crystal; space group; system; method; remark; result
W2MoCrN4; P3m1; -; DFT-LDA; doubtful; mean density of states in a window of roughly ±0.2 eV centred on E_F 0.477 states/eV per atom
Pt2PdNiSi4; Pm; under biaxial strain of -1% in the (001) plane; DFT (PBEsol); -; "mean density of states in a window of roughly ±0.2 eV centred on E_F 0.271 states/eV per atom; energy relative to the unstrained structure 2.613 meV/atom; mean in-plane stress (negative in compression) -2.905 GPa"
GeSi3C4; Pmm2; at 1 GPa; rev-vdW-DF2; -; mean density of states in a window of roughly ±0.2 eV centred on E_F 0.185 states/eV per atom
Fe2CoNi; P4/mmm; under biaxial strain of -1.5% in the (001) plane; DFT (PBE); -; "mean density of states in a window of roughly ±0.2 eV centred on E_F 1.243 states/eV per atom; Fermi-surface average of v_F 2.381 10⁵ m/s; spin polarisation of the electronic states near the Fermi level -74.72 %; largest on-site spin moment 2.762 μB; energy relative to the unstrained structure 1.015 meV/atom; mean in-plane stress (negative in compression) -1.114 GPa"